Simulation summary

| formula | space group | case | functional | remark | work function [eV] |
|---|---|---|---|---|---|
| WTiSi₂(100) slab | Pmn2₁ | 6.0 Å film | DFT (PBEsol) | - | 4.54 |
| Ag₅Cu₃(100) slab | I4mm | 9.9 Å film | HSE06 hybrid DFT | - | 4.11 |
| Ti₃TaIn₂(110) slab | P4/mmm | 4.6 Å film | r2SCAN meta-GGA | - | 4.25 |
| CaPtSi(001) slab | P2₁3 | 6.3 Å film | rMS-RPBEl | - | 3.63 |
| Ti4SnC2Se | P-6m2 | (11-20) surface, 6.4 Å film | DFT (PBEsol) | - | 3.78 |
| Ni₃Si₄(112̄0) slab | R3̄m | 9.0 Å film | HSE06 hybrid DFT | - | 4.92 |
| LaZnSi | P-6m2 | (11-20) surface, 10.4 Å film | GAM | - | 3.28 |
| Ni₃GeTe₂ | P6₃/mmc | 2D sheet, 2 layers | r²SCAN+rVV10 | - | 4.41 |
| PtAl3 | Pnma | (010) surface, 11.5 Å film | r²SCAN+rVV10 | - | 3.92 |
| TaW₂S₄Se₂ | Cm | 2D sheet, 1 layer | DFT-LDA | doubtful | 5.69 |
| YCo₂P₂(100) slab | P4/nmm | 5.8 Å film | DFT (PBEsol) | - | 4.17 |
| CaPtAs(112̄0) slab | P6̄m2 | 6.3 Å film | HSE06 hybrid DFT | - | 4.14 |